Calculated properties

According to DFT (PBEsol), a Si-for-Al substitution (Si_Al) (site 6 of 7) in Al₇As₄Sb₃ (R3m, #160) (1 in every 21 substituted) has a lattice parameter along the a axis of 4.173 angstrom, a lattice parameter c of 71.09 angstrom, an average bond length at the dopant site (4 nearest neighbors) of 2.462 angstrom and a lattice volume change on a per-atom basis of -0.217 %.